## N2H8Cu3P4O12F4 (P21/c)
r²SCAN+rVV10 results
minimum nitrogen–hydrogen bond distance d_min: 1.02 angstrom
minimum phosphorus–oxygen bond distance d_min: 1.49 angstrom
minimum phosphorus–fluorine bond distance d_min: 1.56 angstrom
minimum copper–oxygen bond distance d_min: 1.88 angstrom

## Sn2La5NTe (P4/mmm)
r²SCAN+rVV10 results
minimum lanthanum–nitrogen bond distance d_min: 2.44 angstrom
minimum lanthanum–tellurium bond distance d_min: 3.13 angstrom
minimum lanthanum–tin bond distance d_min: 3.41 angstrom